DFT results

At the r²SCAN level, Hf₃Zr₄ON₆ (space group P-1) (two dopants in close proximity) shows a density of states within about 0.4 eV of the Fermi energy of 0.322 states/eV per atom and a defect pairing energy (negative when pairing is favourable) of 0.191 eV.
According to GGA-PBEsol, NbMoSe4 (space group P-6m2) has a density of states within about 0.4 eV of the Fermi energy of 0.392 states/eV per atom.
According to r²SCAN, a Ga-on-Co substitution in Co₃PtGeSi₃ (space group R3) (x_Ga = 8.33%) has a density of states within about 0.4 eV of the Fermi energy of 0.420 states/eV per atom.
At the r²SCAN+D3(BJ) level, a Cl-on-S substitution in TiSSe (space group P-3m1) (sublattice concentration 1/8) (remark: doubtful) shows a density of states within about 0.4 eV of the Fermi energy of 0.422 states/eV per atom.
At the PW91 level, In₂NAs (space group R3m) ((0001) biaxial strain ε∥ = -2%, ordered-cell indexing) shows a density of states within about 0.4 eV of the Fermi energy of 0.206 states/eV per atom.
At the TPSS level, F substituting for N (next to 6 Zr) in HfZr2N3 (space group P-3m1) (16.7% F) shows a density of states within about 0.4 eV of the Fermi energy of 0.384 states/eV per atom.
According to LDA, an Al-on-Si substitution (site 1 of 5) in GeSi₅C₅Sn (space group P3m1) (sublattice concentration 1/20) has a density of states within about 0.4 eV of the Fermi energy of 0.098 states/eV per atom.
According to r²SCAN+D3(BJ)-ATM, a Sc-on-Zr substitution in HfZrTiN₃ (space group P3m1) (x_Sc = 25%) has a density of states within about 0.4 eV of the Fermi energy of 0.328 states/eV per atom.
At the PBE+D3(BJ) level, AuCuSn₂ (space group P-6m2) (remark: doubtful) shows a density of states within about 0.4 eV of the Fermi energy of 0.311 states/eV per atom.
At the rSCAN level, Zr substituting for Sc in ScTe (space group P63/mmc) (25% Zr) shows a density of states within about 0.4 eV of the Fermi energy of 0.693 states/eV per atom.
According to GGA-PBE, a neutral Si-on-C antisite in Si7C (space group P-43m) (32-atom cell) has a density of states within about 0.4 eV of the Fermi energy of 0.051 states/eV per atom.
At the GGA-PBEsol level, a Sc-on-Nb substitution in NbCu (space group P6₃/mmc) (sublattice concentration 1/16) shows a density of states within about 0.4 eV of the Fermi energy of 0.873 states/eV per atom.
According to GGA-PBE, a neutral N vacancy in WMoN₂ (space group P6₃/mmc) (32 atoms per supercell) has a density of states within about 0.4 eV of the Fermi energy of 0.399 states/eV per atom.
According to GGA-PBEsol, an Au-on-Co substitution in CoAl₃ (space group P4/mmm) (sublattice concentration 1/8) has a density of states within about 0.4 eV of the Fermi energy of 0.473 states/eV per atom.
According to GGA-PBEsol, a sheet of MoReS4 has a density of states within about 0.4 eV of the Fermi energy of 0.408 states/eV per atom.
At the GGA-PBE level, TiTaSi₄ (space group F222) shows a density of states within about 0.4 eV of the Fermi energy of 0.274 states/eV per atom.
According to GGA-PBEsol, InAlPBi (space group Pmm2) has a density of states within about 0.4 eV of the Fermi energy of 0.093 states/eV per atom.
At the GGA-PBE level, HfWN₂ (space group P-6) shows a density of states within about 0.4 eV of the Fermi energy of 0.162 states/eV per atom.
According to GGA-PBEsol, a S-on-C substitution in Hf₅C₂N₃ (space group C2/m) (sublattice concentration 1/6) has a density of states within about 0.4 eV of the Fermi energy of 0.254 states/eV per atom.
According to r²SCAN, Au substituting for Cu (site 3 of 3) in Pd3Cu3In2 (space group Pmm2) (16.7% Au) has a density of states within about 0.4 eV of the Fermi energy of 0.306 states/eV per atom.
According to MS2, GeSiCSn (space group P6₃mc) has a density of states within about 0.4 eV of the Fermi energy of 0.051 states/eV per atom.
At the GGA-PBE level, NbRu₃ (space group P4/mmm) (with -1.6% equibiaxial strain applied parallel to (001)) shows a density of states within about 0.4 eV of the Fermi energy of 1.106 states/eV per atom.
According to PW91, Ba₂NbRuO₆ (space group Fm-3m) has a density of states within about 0.4 eV of the Fermi energy of 0.317 states/eV per atom, a DOS spin polarization near EF of -53.02 % and a max. atomic spin moment ms of 0.743 μB.
At the GGA-PBE level, a neutral Ru vacancy (site 2 of 2) in WMoRu₆ (space group P-6m2) (24 atoms per supercell) shows a density of states within about 0.4 eV of the Fermi energy of 0.965 states/eV per atom.
At the LAK level, Ti3Co3GeSi2 (space group P-62m) shows a density of states within about 0.4 eV of the Fermi energy of 0.628 states/eV per atom.
At the GGA-PBEsol level, neutral interstitial C in W₂CSi (space group P6₃/mmc) (32 atoms per supercell) shows a density of states within about 0.4 eV of the Fermi energy of 0.502 states/eV per atom.
At the GGA-PBEsol level, Sb substituting for Se in Mg4P2Se (space group P4/mmm) (1 in 4) shows a density of states within about 0.4 eV of the Fermi energy of 0.482 states/eV per atom.
At the GGA-PBEsol level, Sc₃Al (space group P6₃/mmc) shows a density of states within about 0.4 eV of the Fermi energy of 1.304 states/eV per atom.
According to LDA, YV₆Sn₆ (space group P6/mmm) has a density of states within about 0.4 eV of the Fermi energy of 0.686 states/eV per atom.
At the r²SCAN level, a S-on-N substitution (next to 6 Zr) in HfZr₃N₄ (space group Pm-3m) (sublattice concentration 1/32) shows a density of states within about 0.4 eV of the Fermi energy of 0.304 states/eV per atom.
At the r²SCAN level, Pt2Ni2Cd3Sn3 (space group Pm) shows a density of states within about 0.4 eV of the Fermi energy of 0.300 states/eV per atom.
According to PW91, a neutral Ge vacancy in GeSi₂C₂Sn (space group P3m1) (24 atoms per supercell) has a density of states within about 0.4 eV of the Fermi energy of 0.191 states/eV per atom.